## tetragonal ordered MgTe$_{0.5}$Se$_{0.5}$(102) slab (space group I$\bar{4}$2d, no. 122)
r²SCAN+rVV10 results
surface formation energy: 0.54 J m-2

## Ir15 La16 O48 Tb1(0 1 -1) surface (space group P1, #1)
r2SCAN meta-GGA results
surface formation energy: 1.30 J m-2

## monoclinic Hf$_2$V$_3$N$_5$(103) slab (space group C2/m, no. 12)
r2SCAN meta-GGA results
surface formation energy: 1.63 J m-2

## rhombohedral Rh$_2$Sn$_3$S$_3$(31$\bar{4}$2) slab (space group R$\bar{3}$, no. 148)
r²SCAN+rVV10 results
surface formation energy: 1.24 J m-2

## monoclinic Hf$_4$Ir$_2$Pd$_2$Sn$_2$SbAs(10$\bar{1}$) slab (space group Pm, no. 6)
r2SCAN meta-GGA results
surface formation energy: 1.22 J m-2

## cubic TaRe$_{24}$Al$_4$(211) slab (space group I$\bar{4}$3m, no. 217)
r2SCAN meta-GGA results
surface formation energy: 3.27 J m-2

## orthorhombic HfTa$_3$Si$_2$(100) slab (space group Cmmm, no. 65)
r2SCAN meta-GGA results
surface formation energy: 2.68 J m-2

## monoclinic Li$_4$NiHfO$_6$(10$\bar{1}$) slab (space group C2, no. 5), spin-unpolarized
r2SCAN meta-GGA results
surface formation energy: 1.08 J m-2

## orthorhombic GaSnTaO$_6$(011) slab (space group Pbcn, no. 60)
r2SCAN meta-GGA results
surface formation energy: 1.48 J m-2

## tetragonal As$_2$O$_5$(111) slab (space group P4$_1$2$_1$2, no. 92)
r²SCAN+rVV10 results
surface formation energy: 1.03 J m-2

## Co2GeSi (space group P21), (100) surface, no spin
r2SCAN meta-GGA results
surface formation energy: 1.59 J m-2

## monoclinic CaLuSi$_2$(10$\bar{1}$) slab (space group P2$_1$/m, no. 11)
r2SCAN meta-GGA results
surface formation energy: 1.19 J m-2

## orthorhombic Zr$_{34}$Mo$_2$O$_{37}$(011) slab (space group Amm2, no. 38)
r2SCAN meta-GGA results
surface formation energy: 1.96 J m-2

## montroydite (HgO) (space group Pnma, no. 62), (021)-oriented surface
r²SCAN+rVV10 results
surface formation energy: 0.49 J m-2

## tetragonal Cu$_3$PSe$_4$(211) slab (space group I$\bar{4}$2m, no. 121)
r2SCAN meta-GGA results
remark: may be polar
surface formation energy: 0.35 J m-2

## rhombohedral Ru$_4$Pt$_3$(0001) slab (space group R$\bar{3}$m, no. 166)
r2SCAN meta-GGA results
surface formation energy: 1.14 J m-2